DFT results

We ran DFT-PBE on LuSbPNF2 [Pm] (+1.6% biaxial strain in the (010) plane) and found that its cell volume per atom is 18.8 A^3/atom.